formula	space group	method	result
tetragonal AlTaPd2	P4/mmm, no. 123	r2SCAN meta-GGA	quadrupole coupling size (Al) 0.182 MHz; highest NQR line (Al) 0.054 MHz
monoclinic ZnPt3Ti2	C2/m, no. 12	r2SCAN meta-GGA	nearest neighbours (Pt–Zn) 2.71 Å; nearest neighbours (Ti–Pt) 2.72 Å
C6H8CuN6O8	P21/c	r2SCAN+rVV10 shifted to the HSE06 gap	refractive index at long wavelengths 1.81; electronic permittivity 3.26; refractive index at 589 nm 1.85; birefringence at long wavelengths 0.456; birefringence at 589 nm 0.511; Abbe number 23
triclinic NbH10C4OS2Cl3	P1, no. 1	r2SCAN+rVV10	calculated band gap 2.26 eV
cubic TlRbFr2Br6	Fm-3m, no. 225	r2SCAN+rVV10	mean Bader charge (Fr) 0.89 e; mean Bader charge (Rb) 0.82 e; mean Bader charge (Tl) 1.19 e; mean Bader charge (Br) -0.63 e
half-Heusler AuLiSb	-	r2SCAN meta-GGA	volume 21.6 Å³ per atom
monoclinic Sn2CoLa8	C2/m, no. 12	r2SCAN meta-GGA	shear modulus 17.6 GPa; Young's modulus 46.3 GPa; Poisson ratio 0.32; density 6.85 g/cm³; hydrostatic bulk modulus 42.1 GPa; universal anisotropy index 0.54
U2Np3O10	P-1	r2SCAN+U	nearest neighbours (Np–O) 2.29 Å; nearest neighbours (U–O) 2.29 Å